Simulation summary

NbAl3 [I4/mmm], N migration by the interstitial mechanism
functional: PBEsol on rescaled r2SCAN geometries
remark: not checked against measurements
Em in the (001) plane (w/o ZPE): 1.31 eV
energy barrier to diffusion parallel to the (001) plane with zero-point vibrational energy from r2SCAN: 1.30 eV